Calculated properties

HSE06 run on AlSiP3 [Pnma], (100) surface plane, 11.7 Å film (remark: doubtful: the cells may differ in a second way, such as a distortion that only some of them made, so their differences needn't come from the stated change) finished: E_surf = 0.9 J/m^2
PBEsol run on BaAg4Zn4 [I4/m], (001) surface, 9.1 Å film finished: E_surf = 0.9 J/m^2
PBEsol run on AgInBi [Immm], (001) surface, 11.7 Å film finished: E_surf = 0.8 J/m^2
vdW-DF-C09 run on CuAg [P4/mmm], (110) surface plane, 8.2 Å film (remark: doubtful: it includes the strain energy of another functional's geometry) finished: E_surf = 1.7 J/m^2
PBEsol run on TiV2C [Cmcm], (010) surface, 8.6 Å film finished: E_surf = 2.7 J/m^2
r2SCAN run on Al2GaTi3 [C2/m], (100) surface plane, 4.2 Å film finished: E_surf = 2.3 J/m^2
r2SCAN run on Ba2Y2Bi2S [I4/mmm], (100) surface, 7.7 Å film finished: E_surf = 0.6 J/m^2
PET-OMat-S (machine-learned potential) run on YMg5Ba4 [P4/mmm], (110) surface plane, 11.6 Å film finished: E_surf = 0.3 J/m^2
HISS run on Pd2Nb3 [I4/mmm], (101) surface plane, 11.0 Å film (remark: doubtful: it includes the strain energy of another functional's geometry) finished: E_surf = 2.5 J/m^2
r2SCAN run on AuGa2 [Fm-3m], (111) surface, 3.5 Å film finished: E_surf = 0.6 J/m^2
r2SCAN run on Rh8Ru [I4/mmm], (100) surface plane, 12.0 Å film finished: E_surf = 2.7 J/m^2
MS-B86bl run on AuAg4 [I4/mmm], (001) surface, 10.3 Å film (remark: doubtful: it includes the strain energy of another functional's geometry) finished: E_surf = 0.9 J/m^2
r2SCAN run on Cu2Ba3O6 [I4/mmm], (101) surface plane, 11.5 Å film (remark: doubtful: it includes the strain energy of another functional's geometry) finished: E_surf = 0.7 J/m^2
SevenNet-l3i5 (machine-learned potential) run on Ni2ScSb [P63/mmc], (10-10) surface plane, 7.2 Å film finished: E_surf = 1.5 J/m^2
LDA run on Sn4Rh [Ccce], (110) surface plane, 8.3 Å film (remark: doubtful: it includes the strain energy of another functional's geometry) finished: E_surf = 0.9 J/m^2
r2SCAN+rVV10 run on Co5Pd3 [R3m], (11-20) surface, 5.2 Å film (remark: doubtful: it includes the strain energy of another functional's geometry) finished: E_surf = 2.2 J/m^2
SevenNet-0 (machine-learned potential) run on InSc2N3 [P4/nmm], (100) surface plane, 8.0 Å film finished: E_surf = 1.9 J/m^2
optB88-vdW run on WCo [R-3m], (11-20) surface, 6.7 Å film (remark: doubtful: it includes the strain energy of another functional's geometry) finished: E_surf = 2.9 J/m^2
PBEsol run on Nb2LaKO6 [I-42m], (100) surface plane, 5.6 Å film finished: E_surf = 1.2 J/m^2
HSE06 run on Ni2TiHf2 [Immm], (001) surface plane, 12.6 Å film (remark: doubtful: it includes the strain energy of another functional's geometry) finished: E_surf = 2.2 J/m^2
PBEsol run on Sc6RuP2 [P-62m], (10-10) surface, 6.2 Å film finished: E_surf = 1.2 J/m^2
LDA run on Hg2Cd3S4Se [I-4m2], (100) surface plane, 6.3 Å film (remark: doubtful: it includes the strain energy of another functional's geometry) finished: E_surf = 0.5 J/m^2
HSE06 run on CrTiZrN3 [I4mm], (110) surface, 8.7 Å film (remark: doubtful: it includes the strain energy of another functional's geometry) finished: E_surf = 0.9 J/m^2
HISS run on NbYN2O [Pmc21], (010) surface plane, 12.3 Å film (remark: doubtful: it includes the strain energy of another functional's geometry) finished: E_surf = 1.0 J/m^2
HSEsol run on monoclinic Cu2SiS3 [Cc], (010) surface plane, 5.5 Å film (remark: doubtful: it includes the strain energy of another functional's geometry) finished: E_surf = 0.6 J/m^2
PET-MAD-S 1.6 (machine-learned potential) run on SnMgSr2 [Fm-3m], (110) surface plane, 11.3 Å film finished: E_surf = 0.5 J/m^2
PET-OMAD-S (machine-learned potential) run on Pt3Ge2Si2 [C2/m], (001) surface, 14.9 Å film finished: E_surf = 1.3 J/m^2
HISS run on ordered In0.8Ga0.2As [I-4], (100) surface plane, 19.0 Å film (remark: doubtful: it includes the strain energy of another functional's geometry) finished: E_surf = 1.0 J/m^2
r2SCAN+SOC run on Ag3CaSr [Cmcm], (010) surface plane, 13.9 Å film (remark: doubtful: it includes the strain energy of another functional's geometry) finished: E_surf = 0.6 J/m^2
r2SCAN run on Zn2Ni4Y2La [C2/m], (010) surface plane, 4.1 Å film finished: E_surf = 1.3 J/m^2
r2SCAN+D3(BJ)-ATM run on Ag2In2GeO6 [C2/m], (010) surface, 9.5 Å film finished: E_surf = 1.3 J/m^2
BEEF-vdW run on In4AsSb3 [C2/m], (010) surface, 10.4 Å film (remark: doubtful: it includes the strain energy of another functional's geometry) finished: E_surf = 0.4 J/m^2